| Formula | Space group | Case | Theory | Result |
|---|---|---|---|---|
| Ge1 Pb5 Sn6 | P3m1 | - | TASK | D(E) averaged from about 0.4 eV below to about 0.4 eV above EF 0.161 states/eV per atom |
| Ge6 Hf1 Ni6 | P6/mmm | - | PBEsol | D(E) averaged from about 0.4 eV below to about 0.4 eV above EF 0.580 states/eV per atom |
| Pb3 Ti5 | P6₃/mcm | +2.4% strain along [0001], no Poisson relaxation | PBEsol | D(E) averaged from about 0.4 eV below to about 0.4 eV above EF 1.084 states/eV per atom; total energy per atom referenced to zero strain 6.201 meV atom⁻¹; uniaxial stress (+ tensile, − compressive) 4.464 GPa |
| Fe6 Ni1 Pt5 | Immm | +1% (100) biaxial strain | PBEsol | D(E) averaged from about 0.4 eV below to about 0.4 eV above EF 0.780 states/eV per atom; spin polarisation near the Fermi level -28.58 %; max. atomic spin moment ms 2.866 μB; total energy per atom referenced to zero strain 2.068 meV atom⁻¹; mean in-plane stress σ∥ (positive = tensile) 2.464 GPa |